Computed values

DFT (r2SCAN) gives LiScSiO4 (Pnma, No. 62) a vibrational frequency with the highest IR intensity of 809 cm^-1, a band strength A of the most intense IR absorption of 839 km/mol, a ΣI_IR of 5807 km/mol and a highest LO frequency of the IR-active modes of 1085 cm^-1.
r²SCAN+SOC predicts that LuRh3C (Pm-3m, No. 221) (remark: The undoped crystal's own electrons and holes change the coefficient by 10 μV/K or more up to 10²⁰ per cm³ at 300 K, up to 10²¹ at 600 K and up to 10²¹ at 900 K, and the second set's often at heavier doping and lower temperature too. Those values, of which some even have their sign reversed, hang on the overlap, and on giving electrons and holes the same relaxation time. r2SCAN can close a real gap. HSE06 gives these bands no gap) has a S_undoped(300 K) with DOS scattering of 42 uV/K, a S_undoped(600 K) with DOS scattering of 38 uV/K and a S_undoped(900 K) with DOS scattering of 22 uV/K.
r²SCAN+SOC predicts that electrons as charge carriers in NaAuO2 (Cmcm, No. 63) has a thermopower at 900 K for a doping level of 1e+18 cm⁻³ of -716 uV/K, a thermopower at 900 K for a doping level of 1e+19 cm⁻³ of -519 uV/K, a thermopower at 900 K for a doping level of 1e+20 cm⁻³ of -323 uV/K and a thermopower at 900 K for a doping level of 1e+21 cm⁻³ of -149 uV/K.
r²SCAN+SOC gives mobile holes (h⁺) in K2Mg(NH2)4 (P21/c, No. 14) (remark: The holes are so heavy that they may hop rather than move in bands, which the calculation assumes) a thermopower at 300 K for a doping level of 1e+18 cm⁻³ of 777 uV/K, a thermopower at 300 K for a doping level of 1e+19 cm⁻³ of 578 uV/K, a thermopower at 300 K for a doping level of 1e+20 cm⁻³ of 380 uV/K and a thermopower at 300 K for a doping level of 1e+21 cm⁻³ of 179 uV/K.